Computed values

PoBiBr (P3m1, trigonal) / HSE06+D3 / a-axis length 4.345 Å / c 6.583 Å / mass per unit volume 7.680 g/cm³ / average nearest-neighbor distance ⟨dNN⟩ 3.098 Å / shortest Bi nearest-neighbour distance 3.082 Å / longest Bi bond length in the first coordination shell 3.130 Å
WAlO4 (Cmmm, orthorhombic), +1.5% uniaxial deformation along [010] / DFT (r2SCAN) / a-axis length 6.331 Å / unit cell dimension b 6.735 Å / c 2.811 Å / mass per unit volume 7.614 g/cm³ / average nearest-neighbor distance ⟨dNN⟩ 1.904 Å / shortest Al nearest-neighbour distance 1.886 Å [observed: unstrained WAlO4 (C2/m): density = 7.69 g/cm³ (single crystal)]